Calculated properties

Task: estimate the PET-MAD-S 1.6 (machine-learned potential) result for GeSiSn₂ in #8.
Answer: formation energy 0.33 eV per atom